Computed values

r²SCAN+rVV10 predicts that Cu5S4Y [No. 9] has a volume of 17 Å³/atom.
r²SCAN+rVV10 gives Rb4CaCr3Cl12 [R-3] a volumetric mass density of 3.09 g/cc, a formation energy ΔEcp relative to the most competing phases of 11 meV atom⁻¹ and an atomization energy per atom of 3.67 eV atom⁻¹.
r²SCAN+rVV10 gives AgAsCo [No. 11] a formation energy per atom of -0.1 eV atom⁻¹.
r²SCANh predicts that Cs2MnInCrAsF6 [P21] has a volume of 18 Å³/atom.
r2SCAN gives In2RuO6 [P42/mnm] (remark: the magnetic order is undecided) a maximum local magnetic moment of 1.10 μ_B, a saturation magnetic polarisation Js of 0.21 T, an unsigned degree of spin polarisation at EF of 96 % and an energy by which FM order is favored over the best competing order of 0.0 meV per magnetic atom.
HSE06 gives As2Ba2Mn2Se6Te6Zn11 [No. 115] a theoretical band-gap energy of 1.3 eV.
AFQMC on cohesion (against r²SCAN+rVV10) predicts that Na2BeS2 [Ibam] has an auxiliary-field quantum Monte Carlo correction to the cohesive energy of -0.07 eV atom⁻¹.
PBEsol gives C3CoZr3 [No. 47] a volumetric mass density of 6.84 g/cc, a formation energy ΔEcp relative to the most competing phases of 70 meV atom⁻¹ and a DOS at the Fermi level of 0.34 per eV per atom.
r2SCAN gives Pd2InSb [Pmn21] a volume of 20 Å³/atom.
In the lab, BMn2 (tetragonal, I4/mcm) shows a density of 7.18 g/cm³ (theoretical density). r2SCAN gives BMn2 [No. 63] a volumetric mass density of 6.63 g/cc, a formation energy ΔEcp relative to the most competing phases of 37 meV atom⁻¹, an atomization energy per atom of 4.49 eV atom⁻¹ and a DOS at the Fermi level of 0.49 per eV per atom.
r2SCAN predicts that As4Ba3Ni3 [No. 5] has a volume of 26 Å³/atom.
r2SCAN gives BiO6V2 [No. 11] a formation energy per atom of -2.2 eV atom⁻¹.
a study of an altermagnet's splitting in HSE06 (with r²SCAN's k-mesh correction) predicts that ramsdellite MnO2 [Pnma] (remark: from a coarse k-mesh) has a mean altermagnetic spin-splitting energy calculated with the HSE06 hybrid functional of 0.036 eV.
r2SCAN predicts that Au2CaMo4 [No. 139] has a formation energy per atom of 0.5 eV atom⁻¹.
PBEsol predicts that Ni3Pd5Ag [I4mm] has a bulk modulus B0 of 193 GPa.
r2SCAN predicts that Mn3O5Y [No. 156] has a bulk modulus B0 of 143 GPa.